Crystal  System  Method  Remark  log10 of the rate constant in s⁻¹ from the adsorbed state at 100 °C  log10 of the rate constant in s⁻¹ from the adsorbed state at 200 °C  log10 of the rate constant in s⁻¹ from the adsorbed state at 300 °C  log10 of the rate constant in s⁻¹ from the adsorbed state at 400 °C
α-cristobalite SiO2(101) with 4.9 single silanols per nm²  reaction O-Co(C5H5)* + NH3 → O-Co(NH2)* + CpH (co-reactant's ligand exchange; following O-H* + CoCp2 → O-Co(C5H5)* + CpH; the grafted Co is bonded to one O and one OH of the surface), 1.63 nm² cell  transition-state theory on rev-vdW-DF2//r2SCAN+rVV10  r2SCAN+rVV10 missed its lab check on barriers; a spin crossing wasn't calculated; the products lie above the transition state; the reference surface isn't in its lowest form  -10.0  -5.5  -2.5  -0.5